First-principles data

[mBEEF] CuAlSSe (Cc, #9), P1-type order, 67% pairs of dissimilar atoms: calculated band gap = 2.0 eV
[PBEsol] BiY2FeO6 (R3) (remark: not the ground state): volume = 14 Å³/atom
[r2SCAN] ScVMo4 (C2/m): mean distance from the V site to its 8 nearest neighbours = 2.758 Å
[PBEsol+DMFT] CsPdO₆Br (P312, #149): largest lasting moment of a d shell in the paramagnet = 0.014 μB, largest instantaneous moment of a d shell = 1.120 μB